| Compound | Symmetry | System | Theory | Remark | Result |
|---|---|---|---|---|---|
| monoclinic Cr₅Se₈ | C2/m, monoclinic | - | r²SCAN | - | width of the photon-energy interval showing hyperbolic behaviour 0.00 eV; metric chroma (C*) 3; CIELAB L* 65; a* 1; CIELAB yellow-blue coordinate b* -3; lowest of the three principal plasma energies 1.69 eV |
| orthorhombic SnO | Pmn2₁, orthorhombic | - | at 0 K, r2SCAN+rVV10 | - | largest linear electro-optic coefficient at constant strain 2.53 pm/V; largest product of refractive index cubed and clamped Pockels coefficient 36.0 pm/V; best-direction ratio of clamped n³r to the dielectric constant along the field 3.36 pm/V |
| AgCuCdSiSe4 | I-4 | - | MPB, on r2SCAN with the gap of HSE06 | - | minimum pitch between two waveguides at 1550 nm 1434 nm |
| monoclinic CrMn₅O₈ | C2/m, monoclinic | temperature: 300, mass of: O, mass: 55.0 | Boltzmann equation in r2SCAN, with O's mass set to 55 | without scattering by spins | κl,b (300 K, BTE, r2SCAN, mass substitution on one element) 8.73 W m⁻¹ K⁻¹; r²SCAN Boltzmann transport lattice thermal conductivity κ_lat along c at 300 K with an artificial mass for one element 9.54 W m⁻¹ K⁻¹ |
| orthorhombic Ba₃TeO₄Br₂ | Amm2, orthorhombic | - | r²SCAN | - | average volume per atom 24.3 Å^3/atom |
| monoclinic Al₃Ba₃N₅(100) surface | C2/c, monoclinic | - | r²SCAN | - | γ_surf 0.70 J/m2 |
| L21 Ni₂MgSb | - | - | r²SCAN | - | transparency bandwidth above the lowest plasmon energy 0.00 eV; width of the photon-energy interval showing hyperbolic behaviour 0.00 eV; metric chroma (C*) 14; CIELAB L* 82; a* -8; CIELAB yellow-blue coordinate b* 12 |
| orthorhombic TaBiCaO₅ | Pbca, orthorhombic | - | r2SCANh | - | magnetic moment 0.00 μB per atom |
| CsCl-type AlIr | - | - | r2SCAN, Reuss's bound at 300 K | - | bulk modulus (Reuss bound) at 300 K calculated with r²SCAN 242.2 GPa |
| hexagonal Ru₃GdB₂ | P6/mmm, hexagonal | - | r²SCAN | - | magnetic moment 1.08 μB per atom |
| orthorhombic RhCaSi₂(131) surface | Cmcm, orthorhombic | - | r²SCAN | - | work function Φ 4.03 eV |
| Ti6O2N | P-31m | - | r²SCAN | - | 300 K resistivity of 8-nm-wide square nanowires from r2SCAN, corrected for spin-orbit interaction where applicable 93.8 μΩ·cm; Drude relaxation time at 300 K (r2SCAN, with any spin-orbit correction) 7.4 fs; phonon contribution to the resistivity at 77 K from Ziman's formula with the r2SCAN functional and any spin-orbit coupling (SOC) correction 7.37 μΩ·cm; Drude plasma energy at the r2SCAN level, with any correction for the spin-orbit interaction 2.75 eV; phonon-limited TCR at 300 K (r2SCAN, including any SOC correction) 0.417 % per K; electrical resistivity anisotropy ratio (max/min) 1.16 |
| Ca2Pd6P3 | P-62m | - | r2SCAN, harmonic | - | frequency of the lowest-lying optic mode at the Brillouin-zone centre (r²SCAN, imaginary taken as negative) 87 cm⁻¹; highest optical phonon frequency at the Gamma point calculated with r2SCAN without LO/TO splitting 335 cm⁻¹; minimum r2SCAN phonon frequency at cell-doubling zone-boundary points (negative if imaginary) 56 cm⁻¹; softest unstable phonon frequency calculated with the r2SCAN functional (negative, or 0 if there is none) 0 cm⁻¹; phonon cutoff frequency from r2SCAN 350 cm⁻¹; mean vibrational frequency from the r²SCAN functional 179 cm⁻¹ |
| Al2WO6 | P42/mnm | temperature: 300, grain: 20, mass of: Al, mass: 114.8 | Boltzmann equation in the hybrid HSE06, with Al's mass set to 114.8 | - | κC/(κP + κC) at T = 300 K (phonon BTE, HSE06, mass substitution on one element) 5.04 %; HSE06-BTE ratio of four-phonon to total scattering for heat-conducting modes at T = 300 K, with the mass of one atomic species altered 4.5 %; Λ50% of κL accumulation (300 K, BTE, HSE06, one element's mass changed) 33.5 nm; a-axis phonon thermal conductivity κph at T = 300 K from HSE06 Boltzmann transport with one element's mass artificially changed 12.92 W m⁻¹ K⁻¹; BTE-calculated LTC along the b axis at 300 K using the HSE06 hybrid functional with one element assigned a different mass 12.92 W m⁻¹ K⁻¹; lattice thermal conductivity along the c axis at 300 K (BTE, HSE06) with the atomic mass of one element altered 12.10 W m⁻¹ K⁻¹ |
| rhombohedral Zr₄InS₈ | R-3m, rhombohedral | - | r²SCAN | - | B0 23 GPa |
| Ruddlesden-Popper MnSr₂O₄ | - | gap: G0W0, wavelength: 248, period: 100, width: 30, height: 150 | r2SCAN with the gap of VASP's G₀W₀@r2SCAN, with independent particles | - | 248 nm refractive index (RI) of the film 2.40; optical constant k of the film at 248 nm 1.04 |
| cubic Ga₅Dy₃O₁₂ | Ia-3d, cubic | - | r²SCAN | - | shear modulus G 91 GPa; elastic modulus (E) 234 GPa |
| monoclinic Sc₈Se₃S₄(001) surface | C2/m, monoclinic | - | r²SCAN | - | γ_surf 0.63 J/m2 |
| rhombohedral Sb₂AsTe(11-20) surface | R-3m, rhombohedral | - | r2SCAN+rVV10 | - | work function Φ 4.36 eV |
| Mg2SeS | P-4m2 | - | strained cells' levels (r2SCAN, without spin-orbit coupling) | - | CBM deformation potential E_def 1.6 eV |
| triclinic Cu₂MgP₂O₈ | P1, triclinic | - | r2SCAN+U | - | ρ_calc 3.99 g/cc; ΔE vs. competing phases 0 meV atom⁻¹ |
| Sr2CaRh | Cmcm | - | r2SCAN+rVV10 | - | magnetic moment 0.00 μB per atom |
| rhombohedral Tb | R-3m, rhombohedral | - | Meep, on r2SCAN | - | wire-grid polarisation extinction ratio for 193 nm light 4.6 dB; transmittance of the wire-grid polariser at a wavelength of 193 nm 19 % |
| orthorhombic Sn₆Fe₆Tb | Cmcm, orthorhombic | - | r²SCAN | 4f moments left out; the magnetic order is undecided | magnetic moment 0.00 μB per atom |
| SeF4 | P212121 | - | r2SCAN+D4 | - | maximum phonon frequency ω_max at the Gamma point (no NAC) 724 cm⁻¹; wavenumber of the most intense Raman band 720 cm⁻¹; fraction of the total integrated Raman intensity in the strongest peak 22 % |
| monoclinic Ag₅Sc | C2/m, monoclinic | - | r²SCAN | - | magnetic moment 0.00 μB per atom |
| monoclinic RuY₂Ge₂ | C2/m, monoclinic | - | a sum over the Fermi surface (r2SCAN on LDA's structure, without spin-orbit coupling) | - | resistivity times electron mean free path along the axis where the product is largest 41.5 10⁻¹⁶ Ω m²; spin polarization P of the electric current (P < 0 for minority spin) 0.00 % |
| trigonal Na₂SO₃ | P-3, trigonal | - | r²SCAN | - | B0 47 GPa |
| hexagonal MgSc₂N(10-11) surface | P6₃/mmc, hexagonal | - | r²SCAN | - | γ_surf 1.26 J/m2 |
| cubic Na₃SbSe₄ | - | - | HSEsol, of the electrons alone, at long wavelengths | - | birefringence magnitude 0.000; index of refraction 2.288 |
| monoclinic CaSr₅O₆ | C2/m, monoclinic | - | r²SCAN | - | formation energy -3.01 eV per atom |
| NbAu | P4/nmm | - | r²SCAN | the magnetic order is undecided | magnetic moment 0.00 μB per atom |